Calculated properties

r2SCAN on HSE06 geometries run on C-type Y2O3, vacant yttrium site neighboring oxygen-site nitrogen (Va_Y–N_O), charge -3, spin 1/2, on the Y site with 6 O at a mean 2.28 Å, about C1 symmetry, nucleus: Y with 1 N at 2.23 Å and 5 O at 2.23 to 2.43 Å, 2.23 Å from the atom with the most spin (remark: the isotropic part lacks core polarization) finished: ⁸⁹Y Fermi contact coupling a_iso = 10.6 MHz, Y-89 axial HFCC b (A∥ = a_iso + 2b) = -0.58 MHz